Task: estimate the r2SCAN meta-GGA result for the Σ19 (532)[-111] symmetric tilt grain boundary in bcc Ta (remark: may depend on the cell's size).
Answer: minimum Ta–Ta separation 2.63 Å